Calculated properties

Compound & Space group & Theory & Result \\
\hline
monoclinic F₆Sr₂Zn & P2₁/c & r2SCAN shifted to the HSE06 gap & direct absorption onset at α = 1 μm⁻¹ 9.00 eV; calculated excess of the optical onset over the energy gap 1.22 eV; direct absorption onset at α = 10 μm⁻¹ 9.43 eV; direct absorption coefficient at 589 nm 0.00 per μm; ideal solar cell efficiency for a 0.5 μm thick absorber with direct absorption only 0.0 % \\
orthorhombic Bi₃I₂O₄Tl & Amm2 & r2SCAN shifted to the HSE06 gap & refractive index for 589 nm light polarised parallel to the a-axis 2.72; refractive index for 589 nm light polarised parallel to the b-axis 2.71; refractive index n_c at 589 nm 2.52 \\
orthorhombic P₃ScZr₂ & Pnma & r2SCAN meta-GGA & resistivity–mean free path product along the worst axis 18.6 ×10⁻¹⁶ Ω m² \\
Co3Pt & Pmm2 & r2SCAN meta-GGA & average Bader volume of Co 10.6 Å3; average Bader volume of Pt 16.6 Å3 \\
Heusler AlCo₂Zr & - & r2SCAN meta-GGA & plasma frequency ω_p 3.96 eV; root-mean-square Fermi velocity 5.92 ×10⁵ m/s; resistivity–mean free path product (ρλ) 18.9 ×10⁻¹⁶ Ω m² \\
triclinic CsF₈GaPb₂ & P-1 & r2SCAN shifted to the HSE06 gap+SOC & direct absorption onset at α = 1 μm⁻¹ 5.56 eV; calculated excess of the optical onset over the energy gap 0.17 eV; direct absorption onset at α = 10 μm⁻¹ 5.84 eV; direct absorption coefficient at 589 nm 0.00 per μm; ideal solar cell efficiency for a 0.5 μm thick absorber with direct absorption only 0.0 % \\
orthorhombic Ag₃Sn₅Sr₂ & Ibam & r2SCAN meta-GGA & resistivity–mean free path product along the worst axis 112 ×10⁻¹⁶ Ω m² \\
monoclinic BNi₃Si & C2/m & r2SCAN meta-GGA & average QTAIM charge of Ni -0.09 e; average QTAIM charge of Si 0.51 e; average QTAIM charge of B -0.24 e \\
hexagonal Ba₃H₈Mg & P6₃mc & r2SCAN meta-GGA & shortest Mg–H distance 2.03 angstrom; shortest Ba–H distance 2.54 angstrom \\
SrScNi10 & Pmmm & r2SCAN meta-GGA & G 68.9 GPa; Young's modulus of elasticity 179 GPa; Poisson's ratio 0.30; theoretical density 7.47 g/cm³; hydrostatic bulk modulus 144 GPa; A_U 0.15 \\
cubic BMg₈Ni₄ & Fd-3m & r2SCAN meta-GGA & cell volume per atom 16.1 Å^3/atom \\
tetragonal CoSc₄ & I4₁/amd & r2SCAN meta-GGA & real dielectric function ε_1(633 nm) 2.5; ε_2 at 633 nm 18 \\
monoclinic Al₂Au₄Mg₃ & C2/m & r2SCAN meta-GGA & real dielectric function ε_1(633 nm) -13; ε_2 at 633 nm 14 \\
MgZr2Ni2 & P4/mbm & r2SCAN meta-GGA & magnitude of e²qQ/h at the Zr site 23.9 MHz; highest Zr NQR frequency 7.17 MHz; main component V_zz of the EFG tensor at Ni 5.09 ×10²¹ V/m²; asymmetry parameter of the electric field gradient at Ni 0.31; magnitude of e²qQ/h at the Ni site 19.9 MHz; highest Ni NQR frequency 10.1 MHz \\
hexagonal La₅Si₃ & P6₃/mcm & r2SCAN meta-GGA & average Bader volume of La 27.0 Å3; average Bader volume of Si 35.0 Å3 \\
orthorhombic Ga₃Pd₂Y & Cmcm & r2SCAN meta-GGA & energy width ΔE of the hyperbolic window 0.00 eV; mean ε2 over 800–2500 nm (interband only, no Drude term) 35 \\
CrF5 & Pbcm & r2SCAN+U+rVV10 & net spin moment 0.00 μ_B/atom \\
tetragonal BaCu₂LaO₅ & P4/mmm & r2SCAN meta-GGA & shortest Cu–O distance 1.98 angstrom; shortest La–O distance 2.51 angstrom; shortest Ba–O distance 2.78 angstrom \\
tetragonal Cu₃Zn & I4/mmm & r2SCAN meta-GGA & real dielectric function ε_1(633 nm) -15; ε_2 at 633 nm 2.4 \\
monoclinic ordered Hf₀.₅Ti₀.₅I₃ & C2/m & r2SCAN+U+rVV10 & 44 component of the elastic stiffness tensor in Voigt notation 4.9 GPa; 55 component of the elastic stiffness tensor in Voigt notation 5.2 GPa; 66 component of the elastic stiffness tensor in Voigt notation 8.6 GPa; 15 component of the elastic stiffness tensor in Voigt notation -0.5 GPa; 25 component of the elastic stiffness tensor in Voigt notation 0.7 GPa; 35 component of the elastic stiffness tensor in Voigt notation -0.1 GPa \\
orthorhombic Cu₁₀ScY & Pmmm & r2SCAN meta-GGA & number of electrons in occupied 4d states per Y atom 2.3; centroid of the occupied Y 4d PDOS (E_F = 0) -2.85 eV; number of electrons in occupied 3d states per Sc atom 1.8; centroid of the occupied Sc 3d PDOS (E_F = 0) -2.35 eV; number of electrons in occupied 3d states per Cu atom 9.8; centroid of the occupied Cu 3d PDOS (E_F = 0) -3.26 eV \\
Pr3PtI3 & I4132 & r2SCAN+rVV10 & main component V_zz of the EFG tensor at I 7.03 ×10²¹ V/m²; asymmetry parameter of the electric field gradient at I 0.49; magnitude of e²qQ/h at the I site 117 MHz; highest I NQR frequency 33.7 MHz \\
monoclinic Br₃FHg₂ & C2/m & r2SCAN+rVV10 & main component V_zz of the EFG tensor at F 10.9 ×10²¹ V/m²; asymmetry parameter of the electric field gradient at F 0.43 \\
tetragonal As₂F₁₂Pb & P-4m2 & r2SCAN+rVV10 & shortest As–F distance 1.69 angstrom; shortest Pb–F distance 2.69 angstrom \\